Calculated properties

C4 Si1 Ta3 (P-43m) by MACE-MPA-0 (machine-learned potential) → v_t (polycrystal) 2.228 km/s, θ_D^el 319.0 K
N3 Nb2 Ta3 Zr1 (Cm) by MACE-MPA-0 (machine-learned potential) → v_t (polycrystal) 2.895 km/s, θ_D^el 401.3 K